Q: What does PET-OMat-S (machine-learned potential) give for Nb5Ag3 (C2/m)?
A: The incompressibility is 137 GPa.